DFT-r2SCAN gives MnPd$_6$Au$_2$ (P$\bar{1}$) a gold electric field gradient (V$_{zz}$) of 4.92 ×10²¹ V/m² and an Au-site field-gradient asymmetry parameter of 0.38.